Simulation summary

Within r²SCAN, monoclinic lithium zirconium telluride Li2ZrTe3 in C2/m is found to have a magnetic moment of 0.00 μB/atom.
trigonal intermetallic Li3BaZn2 in P-3m1 was studied in r²SCAN, where its maximum local magnetic moment equals 0.12 μ_B, its magnetisation μ0M equals 0.04 T and its Fermi-level spin polarization magnitude equals 11 %.
hexagonal hafnium cobalt telluride Hf6CoTe2 in P-62m (wavelength: 633, thickness: 10) was studied in r²SCAN+rVV10, where its chroma in the L*a*b* color space equals 2, its integrated solar absorptance A_sol of an optically flat surface equals 44 %, its luminous transmittance in daylight (10 nm film) equals 24 %, its photon-energy span of the hyperbolic band equals 0.08 eV and its polarization contrast in reflectance at 633 nm equals 3 points.
Within r²SCAN, monoclinic lutetium aluminum fluoride LuAlF6 in P21/m (remark: without LO-TO splitting) is found to have a highest Γ-point phonon frequency of 657 cm^-1.